Simulation summary

Ti2CSi (No. 166) (ε_biax = -0.8% in the (0001) plane) was studied in PBEsol, where its D(E) averaged from about 0.2 eV below to about 0.2 eV above EF equals 0.458 states/eV per atom, its average Fermi velocity equals 4.087 10⁵ m/s, its energy difference ΔE with respect to the unstrained lattice equals 2.157 meV/atom and its half-trace of the in-plane stress tensor (compression negative) equals -2.672 GPa.
Within PET-MAD-S 1.6+D3(BJ) (machine-learned potential), Na2TaSbO6 (No. 225) (under 12 GPa pressure) is found to have a wavenumber of the lowest-lying optical phonon at the Brillouin zone centre (negative if imaginary) of -200.7 cm-1.
Within PBE+U, yttrium silver chromium fluoride (Y2Ag3CrF12) (No. 143) is found to have a net magnetization of 0.17 μB/atom.
Within r2SCAN, Ta2W3VC6 (Cm) (-3% biaxial strain in the (010) plane) is found to have an atomic volume of 10.1 Å³/atom.
Within HSE06@PBE, CaMgAsI (Pmm2) is found to have a theoretical direct band gap of 2.042 eV.
LaYO3 (P3m1) (at 7.5 GPa) was studied in PBEsol, where its ε(0) equals 18.6. Experimentally, LaYO3 (Pnma) has a static permittivity of 29 (film, La2O3 and Y2O3 combined 1:1).
Within PBEsol+D3(BJ), a 2D form of tin zinc selenide (SnZnSe2) (remark: doubtful) is found to have an E_vac − E_VBM of 5.45 eV.
Within PBE, HfWO4 (P4/mmm) is found to have a D(E) averaged from about 0.2 eV below to about 0.2 eV above EF of 0.694 states/eV per atom.
A 2D form of Ga3TeSeS (+0.75% equibiaxial in-plane strain) was studied in PBEsol, where its electron affinity χ equals 4.07 eV.
SnSiGe2 (P3m1) (P3m1 order with 17% unlike pairs) was studied in HSE06 (remark: doubtful: the step to a band edge, which was taken from another method's bands, may not hold here), where its theoretical bandgap equals 0.00 eV.
Within PBEsol, lead germanide (PbGe5) (No. 12) (-1.5% uniaxial deformation along [100]) is found to have an atomic volume of 25.5 Å³/atom.
molybdenum chromium nitride (Mo7CrN8) (No. 8) (ε_biax = -0.5% in the (001) plane) was studied in PBE, where its theoretical bandgap equals 0.00 eV.